{"formula": "4H-silicon carbide", "case": "Mg_{Si}–Si_{C} pair, cubic-like C and Si lattice sites, q = +2: m_tot = 2 μ_B, q = +1: m_tot = 1 μ_B, metastable geometry used for q = +1", "xc": "HISS", "remark": "one charge is never the lowest (negative U); it has rearranged away from the named sites; such values missed their lab check", "relaxation energy in charge state +2, from the equilibrium geometry of charge state +1 [eV]": 0.41, "Huang–Rhys factor in charge state +2, starting from the geometry of charge state +1": 7.2, "effective phonon energy at charge +2, +2/+1 configuration coordinate [meV]": 49, "relaxation energy in charge state +1, from the equilibrium geometry of charge state +2 [eV]": 0.38, "Huang–Rhys factor in charge state +1, starting from the geometry of charge state +2": 6.8, "effective phonon energy at charge +1, +2/+1 configuration coordinate [meV]": 49}